Computed values

MgAs2 (I4122), +3.6% shear strain between [110] and [001]
functional: GGA-PBEsol
remark: without LO-TO splitting
highest Γ-point phonon frequency: 297 cm^-1